DFT results

Compound & Case & Theory & Remark & Result \\
\hline
amorphous In-Ga-Zn oxide (In:Ga:Zn = 4:2:3) & O atom (bonded to 1 In, 1 Ga and 1 Zn; 2.96 Å from the defect) at an O vacancy (charge +2; the missing O was bonded to 2 In, 1 Ga and 1 Zn; nearest metals In at 2.1 Å, Zn at 2.3 Å, Ga at 2.5 Å, In at 2.7 Å and In at 3.4 Å) & LAK on r²SCAN geometries & such values missed their lab check; a learned potential made the glass & C_Q(¹⁷O) -5.02 MHz \\
a-In–Ga–Zn–O with cation ratio In:Ga:Zn = 3:2:1 & O atom (bonded to 2 In and 1 Ga; 2.62 Å from the defect) at interstitial H (charge -1; as H on metal; nearest metals Zn at 1.6 Å, In at 1.9 Å, In at 2.8 Å, Ga at 3.1 Å and In at 3.4 Å) & DFT-r2SCAN & such values missed their lab check; a learned potential made the glass; usually not the lowest form at this charge; includes a lasting rearrangement of the glass & C_Q(¹⁷O) 5.32 MHz; electric-field-gradient (EFG) asymmetry η 0.41 \\